DFT results

r²SCAN gives Ba3Pd3Sn (Cmcm, no. 63) an interband ε2 (3 eV) of 8.4 and an interband ε2 (5 eV) of 4.1.
r²SCAN predicts that HfV6P4 (P-6m2) has an interband ε2 (3 eV) of 14 and an interband ε2 (5 eV) of 11.
r²SCAN gives Nb7Zn6 (R-3m, no. 166) an interband ε2 (3 eV) of 18 and an interband ε2 (5 eV) of 8.0.
r²SCAN gives Mg4Pd5Bi (P4/mmm, no. 123) an interband ε2 (3 eV) of 8.0 and an interband ε2 (5 eV) of 5.8.